Simulation summary

According to HSE06, Sc2SbBi (P63/mmc, hexagonal) (at 1 GPa) has a theoretical band gap of 0.00 eV.
According to HSE06, CaZrHf2O7 (C2, monoclinic) (+1% (001) biaxial strain) has a lowest optical phonon at the zone centre (negative if imaginary) of 62.70 cm⁻¹.